First-principles data

free pair of neutral carbon and palladium atoms, lowest state found, referenced to the free atoms
functional: scalar-relativistic r2SCAN
remark: not checked against measurements
interaction energy ΔE<sub>int</sub> at 0.15 Å: 9087.8 eV
interaction energy ΔE<sub>int</sub> at 0.2 Å: 5359.3 eV
interaction energy ΔE<sub>int</sub> at 0.25 Å: 3377.4 eV
interaction energy ΔE<sub>int</sub> at 0.3 Å: 2210.1 eV
interaction energy ΔE<sub>int</sub> at 0.35 Å: 1501.2 eV
interaction energy ΔE<sub>int</sub> at 0.4 Å: 1057.8 eV

free pair of neutral potassium and thallium atoms, lowest state found, referenced to the free atoms
functional: scalar-relativistic PBE0
remark: not checked against measurements; lacks spin-orbit coupling, which matters here
interaction energy ΔE<sub>int</sub> at 1 Å: 178.6 eV
interaction energy ΔE<sub>int</sub> at 1.1 Å: 119.7 eV
interaction energy ΔE<sub>int</sub> at 1.2 Å: 81.63 eV
interaction energy ΔE<sub>int</sub> at 1.3 Å: 56.36 eV
interaction energy ΔE<sub>int</sub> at 1.4 Å: 39.30 eV
interaction energy ΔE<sub>int</sub> at 1.5 Å: 27.64 eV

an isolated pair of neutral Ne and Ni atoms, lowest electronic state found, relative to the separate atoms
functional: scalar-relativistic MP2
remark: not checked against measurements; less sure, as one determinant describes the pair poorly
interaction energy ΔE<sub>int</sub> at 2 Å: 0.493 eV

an isolated pair of neutral K and Cr atoms, lowest electronic state found, relative to the separate atoms
functional: scalar-relativistic LDA
remark: not checked against measurements
interaction energy ΔE<sub>int</sub> at 1.8 Å: 2.507 eV
interaction energy ΔE<sub>int</sub> at 2 Å: 0.947 eV
interaction energy ΔE<sub>int</sub> at 2.2 Å: 0.101 eV
interaction energy ΔE<sub>int</sub> at 2.4 Å: -0.421 eV
interaction energy ΔE<sub>int</sub> at 2.6 Å: -0.737 eV
interaction energy ΔE<sub>int</sub> at 2.8 Å: -0.908 eV

an isolated pair of neutral Zr and Sn atoms, lowest electronic state found, relative to the separate atoms
functional: scalar-relativistic Hartree-Fock
remark: not checked against measurements
interaction energy ΔE<sub>int</sub> at 0.7 Å: 1000.8 eV
interaction energy ΔE<sub>int</sub> at 0.8 Å: 596.7 eV
interaction energy ΔE<sub>int</sub> at 0.9 Å: 369.3 eV
interaction energy ΔE<sub>int</sub> at 1 Å: 239.0 eV
interaction energy ΔE<sub>int</sub> at 1.1 Å: 160.0 eV
interaction energy ΔE<sub>int</sub> at 1.2 Å: 109.3 eV

free pair of neutral selenium and silver atoms, lowest state found, referenced to the free atoms
functional: scalar-relativistic ωB97M-V
remark: not checked against measurements
interaction energy ΔE<sub>int</sub> at 1.3 Å: 43.31 eV
interaction energy ΔE<sub>int</sub> at 1.4 Å: 27.06 eV
interaction energy ΔE<sub>int</sub> at 1.5 Å: 16.60 eV
interaction energy ΔE<sub>int</sub> at 1.6 Å: 9.780 eV
interaction energy ΔE<sub>int</sub> at 1.8 Å: 2.373 eV
interaction energy ΔE<sub>int</sub> at 2 Å: -0.741 eV

free pair of neutral helium and germanium atoms, lowest state found, referenced to the free atoms
functional: scalar-relativistic MP2
remark: not checked against measurements
interaction energy ΔE<sub>int</sub> at 2.2 Å: 0.121 eV
interaction energy ΔE<sub>int</sub> at 2.4 Å: 0.045 eV

free pair of neutral potassium and hafnium atoms, lowest state found, referenced to the free atoms
functional: scalar-relativistic MP2
remark: not checked against measurements; lacks spin-orbit coupling, which matters here
interaction energy ΔE<sub>int</sub> at 2.8 Å: 0.601 eV
interaction energy ΔE<sub>int</sub> at 3 Å: 0.224 eV